Calculated properties

PbSnS2 (P21/c), temperature: 600, bands: hse06, carriers: electrons, doping: 19 / AMSET without the carriers' screening of phonons (r2SCAN's bands fitted to HSE06's, with spin-orbit coupling) / S (AMSET, n$_e$ = 10¹⁹ cm⁻³, T = 600 K): -347 uV/K / AMSET power factor at 600 K and optimal electron doping: 12.3 μW/(cm K²) / maximum n-type power factor along the best axis at 600 K (AMSET): 25.1 μW/(cm K²) / AMSET n-type PF_best/PF_worst at 600 K and the optimal doping for the best axis: 6.1 / maximum figure of merit zT under electron doping at 600 K using an assumed lattice thermal conductivity: 0.52
tetragonal KTlIn$_2$Se$_4$ (I422), temperature: 600, bands: hse06, carriers: electrons, doping: 19 / AMSET without the carriers' screening of phonons (r2SCAN's bands fitted to HSE06's, with spin-orbit coupling) / S (AMSET, n$_e$ = 10¹⁹ cm⁻³, T = 600 K): -407 uV/K / AMSET power factor at 600 K and optimal electron doping: 11.2 μW/(cm K²) / maximum n-type power factor along the best axis at 600 K (AMSET): 17.4 μW/(cm K²) / AMSET n-type PF_best/PF_worst at 600 K and the optimal doping for the best axis: 2.2 / maximum figure of merit zT under electron doping at 600 K using an assumed lattice thermal conductivity: 0.42
rhombohedral thallium indium diselenide (R$\bar{3}$m), temperature: 600, bands: hse06, carriers: electrons, doping: 19 / AMSET without the carriers' screening of phonons (r2SCAN's bands fitted to HSE06's, with spin-orbit coupling) / S (AMSET, n$_e$ = 10¹⁹ cm⁻³, T = 600 K): -288 uV/K / AMSET power factor at 600 K and optimal electron doping: 13.2 μW/(cm K²) / maximum n-type power factor along the best axis at 600 K (AMSET): 17.6 μW/(cm K²) / AMSET n-type PF_best/PF_worst at 600 K and the optimal doping for the best axis: 1.6 / maximum figure of merit zT under electron doping at 600 K using an assumed lattice thermal conductivity: 0.51
tetragonal ordered CdSn$_{0.5}$Ge$_{0.5}$P$_2$ (I$\bar{4}$) / AMSET without the carriers' screening of phonons (r2SCAN's bands fitted to HSE06's, with spin-orbit coupling) / S (AMSET, n$_e$ = 10¹⁹ cm⁻³, T = 600 K): -128 uV/K / intrinsic electron–polar-phonon scattering rate at 600 K: 17.9 per ps
Ba3MgTe2S3 (P63/m), temperature: 600, bands: hse06, carriers: electrons, doping: 19 / AMSET without the carriers' screening of phonons (r2SCAN's bands fitted to HSE06's, with spin-orbit coupling) / S (AMSET, n$_e$ = 10¹⁹ cm⁻³, T = 600 K): -427 uV/K / AMSET power factor at 600 K and optimal electron doping: 34.4 μW/(cm K²) / maximum n-type power factor along the best axis at 600 K (AMSET): 103.2 μW/(cm K²) / AMSET n-type PF_best/PF_worst at 600 K and the optimal doping for the best axis: 1000 / maximum figure of merit zT under electron doping at 600 K using an assumed lattice thermal conductivity: 1.27
orthorhombic Ba$_3$SiO (Pnma), temperature: 600, bands: hse06, carriers: electrons, doping: 19 / AMSET without the carriers' screening of phonons (r2SCAN's bands fitted to HSE06's, with spin-orbit coupling) / S (AMSET, n$_e$ = 10¹⁹ cm⁻³, T = 600 K): -290 uV/K / AMSET power factor at 600 K and optimal electron doping: 7.9 μW/(cm K²) / maximum n-type power factor along the best axis at 600 K (AMSET): 11.3 μW/(cm K²) / AMSET n-type PF_best/PF_worst at 600 K and the optimal doping for the best axis: 2.6 / maximum figure of merit zT under electron doping at 600 K using an assumed lattice thermal conductivity: 0.27
As2Te2Se (P21), temperature: 600, bands: hse06, carriers: electrons, doping: 19 / AMSET without the carriers' screening of phonons (r2SCAN's bands fitted to HSE06's, with spin-orbit coupling) / S (AMSET, n$_e$ = 10¹⁹ cm⁻³, T = 600 K): -400 uV/K / AMSET power factor at 600 K and optimal electron doping: 22.9 μW/(cm K²) / maximum n-type power factor along the best axis at 600 K (AMSET): 30.8 μW/(cm K²) / AMSET n-type PF_best/PF_worst at 600 K and the optimal doping for the best axis: 1.9 / maximum figure of merit zT under electron doping at 600 K using an assumed lattice thermal conductivity: 0.96
orthorhombic PbCuScTe$_3$ (Cmcm), temperature: 600, bands: hse06, carriers: electrons, doping: 19 / AMSET without the carriers' screening of phonons (r2SCAN's bands fitted to HSE06's, with spin-orbit coupling) / S (AMSET, n$_e$ = 10¹⁹ cm⁻³, T = 600 K): -318 uV/K / AMSET power factor at 600 K and optimal electron doping: 8.8 μW/(cm K²) / maximum n-type power factor along the best axis at 600 K (AMSET): 13.6 μW/(cm K²) / AMSET n-type PF_best/PF_worst at 600 K and the optimal doping for the best axis: 3.7 / maximum figure of merit zT under electron doping at 600 K using an assumed lattice thermal conductivity: 0.40